Computed values

CaSO₄ [F-43m], +1% uniaxial deformation along [001]; GW (G₀W₀@PBEsol); theoretical band gap: 8.12 eV
Zn₃SSe₂ [P3m1], +1% uniaxial deformation along [1-100]; PBE+D3(BJ); mean electron mass: 0.13 electron masses
Ba₂SnGeSe₄, 2D sheet, in the unit cell of Ba₂SnGeS₄; HSE06@PBE; theoretical band gap: 0.31 eV
Li₂PtPdZn₄ [R-3m]; DFT-LDA; volume: 13.1 Å³ per atom
BaSrTiPbO6 [Pmm2], +0.8% biaxial strain in the (001) plane; DFT (PBE); volume: 14.8 Å³ per atom
TiV₂RuO₆ [R3]; DFT (PBEsol); lattice constant a: 4.882 Å; lattice constant c: 14.42 Å; density: 5.807 g/cm³; mean distance to the nearest neighbour: 1.954 Å; shortest distance from Ti to its first shell of neighbours: 1.927 Å; longest distance from Ti to its first shell of neighbours: 2.061 Å
GaAl₅N₆ [P-6m2]; DFT (PBEsol); hole mass (harmonic mean over directions): 0.515 m_e
ordered InAs₀.₇₅P₀.₂₅ [P-43m]; DFT (r2SCAN); hole mass (harmonic mean over directions): 0.059 m_e
SrMnIn₂ [P4/nmm], in the unit cell of SrMnBi₂; DFT (PBEsol); net moment: 0.00 μB per atom
HfNbN₂ [P-6m2], in the unit cell of HfZrN₂; DFT (r2SCAN) (remark: doubtful); mean Fermi velocity: 4.191 10⁵ m/s
S [Pbam]; DFT (PBE); density of states within about 0.2 eV of the Fermi level: 0.424 states/eV per atom; mean Fermi velocity: 8.150 10⁵ m/s
SbGaP₂ [P3m1]; DFT (PBEsol); volume: 25.0 Å³ per atom